DFT results

r2SCAN on HSE06 geometries run on monoclinic HfO2, Sn-Ti pair (Sn_Hf–Ti_Hf), charge +1, spin 1/2, about C1 symmetry, nucleus: O with 1 Sn at 2.03 Å and 2 Hf at 2.07 to 2.18 Å, 2.8 Å from the atom with the most spin (remark: in a test radical the isotropic part was over 25% off the all-electron value) finished: isotropic hyperfine parameter a for ¹⁷O = -5.71 MHz, ¹⁷O anisotropic HFCC A_aniso (A∥ = A_iso + 2A_aniso) = -6.95 MHz